Calculated properties

Compound	System	Method	Mean Fe–O(phenolic) bond length [Å]	Mean bond length from Fe to the ligand's phenolic OH [Å]	Average Fe–OH₂ bond length [Å]	Number of hydrogen bonds donated to outer-sphere water molecules	no. of H-bonds accepted from outer H₂O
monocation [Fe(C$_{6}$H$_{5}$O$_{2}$)(H$_{2}$O)$_{4}$]⁺ in water solution	octahedral, quintet, ligand bound by 1 phenolic O and 1 phenolic OH, protonated at coordinated phenolic O; ligand, in any protonation state: catecholate	B3LYP-D4/C-PCM with 12 explicit outer waters	2.055	2.244	2.182	9	5